A surface Al atom (bonded to 6 Ru and 4 Al, and to F and C of the adsorbate; level with the adsorbate-free surface's top heavy atom) beside reacted hexafluorobutadiene (split into 3 × F (on Al and Ru) and C4F3 (on Al and Ru)) on bare RuAl(110) (coverage 1.00 per nm²) was studied in r2SCAN+rVV10 (remark: other products may be lower), where its minimum bond distance r_min(Al–Ru) equals 2.53 angstrom, its Al-Ru bond length (max) equals 2.68 angstrom, its minimum Al–Al bond length equals 2.97 angstrom, its largest bonded Al–Al distance equals 3.01 angstrom, its Al–F bond length to the adsorbate equals 1.79 angstrom and its Al–C bond length to the adsorbate equals 2.13 angstrom.